r²SCAN predicts that heavily Si-doped diamond (Fd-3m, doping concentration 1.4 × 10²¹ cm⁻³, 0.781% of C lattice sites) (periodic array of neutral dopants, at the undoped r2SCAN lattice, no spin-orbit coupling) (remark: the same calculation in HSE06 missed its lab check) has a theoretical doping-induced band gap change between the host-like band edges of -0.094 eV.

r²SCAN predicts that R3m InGaZnO$_{4}$ with Lu substituted for 6.25% of the In atoms (7.7×10²⁰ cm⁻³) (crystal with Ga and Zn in separate layers, periodic array of neutral dopants, at the undoped r2SCAN lattice, no spin-orbit coupling) (remark: the same calculation in HSE06 missed its lab check) has a theoretical doping-induced band gap change between the host-like band edges of 0.072 eV.